Calculated properties

| Crystal | Space group | Case | Method | Result |
|---|---|---|---|---|
| zinc molybdenum oxide (ZnMo2O7) | P1, no. 1 | - | DFT-r2SCAN | net spin moment 0.00 Bohr magnetons per atom |
| Co5Al | P-62m | - | DFT-r2SCAN | maximum magnetic moment on an individual atom 1.85 μ_B; magnetisation μ_0M 1.48 T; magnitude of the spin polarization at the Fermi level 47 %; E(lowest non-FM order) − E(FM) 103 meV per magnetic atom |
| zinc cobalt sulfide (ZnCo3S8) | P6_3/mmc, no. 194 | - | DFT-r2SCAN | maximum magnetic moment on an individual atom 1.13 μ_B; magnetisation μ_0M 0.18 T; magnitude of the spin polarization at the Fermi level 100 %; E(lowest non-FM order) − E(FM) 22 meV per magnetic atom |
| V-Pd-Ag compound VPd6Ag | Fm-3m, no. 225 | double counting: fixed, bands: pbesol, kelvin: 600 | PBEsol+DMFT at 600 K with a fixed double counting, paramagnetic | DMFT gap in the paramagnetic phase 0.0 eV; m*/m_band (DMFT) 1.69; coefficient of the T-linear electronic heat capacity per formula unit in DMFT 26.7 mJ/(mol K²); largest dynamically screened local magnetic moment along a single axis in the paramagnetic phase (DMFT) 1.60 μ_B; largest unscreened (instantaneous) local moment along one axis within DMFT 2.42 μ_B |
| In2B3 | C2/m | - | DFT-r2SCAN | ρ 5.60 g/cc; cohesive energy 4.64 eV per atom; electronic density of states at the Fermi level N(E_F) 0.14 per eV per atom |
| Al1 Be4 N1 O4 | P1, no. 1 | - | DFT-r2SCAN | theoretical E_g 6.07 eV |
| Cr-Be compound Cr2Be | I4/mcm, no. 140 | - | DFT-r2SCAN | incompressibility 88 GPa |
| Ni4 P1 Se2 | P-3m1, no. 164 | - | r²SCAN+rVV10 | cell volume per atom 15.3 Å³/atom |
| ReO2 | Pbcn | (100) surface | r²SCAN+rVV10 | surface formation energy 2.37 J/m² |
| titanium cobalt gallium germanide (Ti3Co3GaGe2) | P-62m, no. 189 | - | DFT-r2SCAN | cell volume per atom 13.8 Å³/atom |
| LaCu3AlReTc2O12 | P-1 | - | r²SCAN+U | ρ 7.37 g/cc; signed distance to the hull of all other phases (positive above) 76 meV atom⁻¹; electronic density of states at the Fermi level N(E_F) 0.05 per eV per atom |
| Li2GeIrO6 | R3 | - | DFT-r2SCAN | incompressibility 169 GPa |